Calculated properties

According to HSE06, an As vacancy near the interface of Al2O3 on an As-terminated GaAs(001) surface (9.4 Å into the GaAs from interface 1, the upper As-terminated (001) face of GaAs against Al2O3, at a site bonded to 4 Ga) (remark: one site in one model) has a net spin moment, q = +3 of 0.00 μ_B and a d(Ga–Ga), shortest across the vacancy in the +3 charge state of 4.83 Å.
According to HSE06, a C vacancy near the interface of SiO2 on the polar faces of 4H-SiC (model 3) (depth 0.7 Å in 4H-SiC from interface 2, C-face (000-1) 4H-SiC/SiO2, 4-fold Si-coordinated site) (remark: one site in one model) has a net spin moment, q = -1 of 1 μ_B, a d(Si–Si), shortest across the vacancy in the -1 charge state of 2.45 Å and a largest Hirshfeld atomic magnetic moment, on Si, in charge state -1 of 0.23 μ_B.
According to HSE06, missing O atom near the interface of an Al2SiO5 film on GaN(0001) (0.8 Å from interface 1 into the amorphous Al2SiO5 layer, Ga-polar GaN(0001) in contact with a-Al2SiO5, site with 2 Al, 1 Ga nearest neighbours) (remark: one site in one model) has a net spin moment, q = +2 of 0.00 μ_B and a shortest Ga–Al separation across the vacancy, charge state +2 of 4.04 Å.
At the HSE06 level, defect complex of an oxygen vacancy and an added fluorine atom near the a-ZrO2/a-Al2O3 heterointerface (a-Al2O3 side of interface 1, d = 0.1 Å) (remark: one site in one model) shows a net spin moment, q = -1 of 0.00 μ_B, a shortest bond distance from the F atom, to a neighbouring Al, charge state -1 of 1.790 Å and an intrinsic atomic orbital (IAO) partial charge of F in charge state -1 of -0.53 e.